{"formula": "Nb3Au2", "sg": "I4/mmm, tetragonal", "case": "ruthenium replacing niobium (Ru_{Nb}) (next to 2 Au and 12 Nb), 1 of 15 replaced", "xc": "DFT-r2SCAN", "near-Fermi-level density of states (DOS, window half-width ≈ 0.4 eV) [states/eV per atom]": 0.609}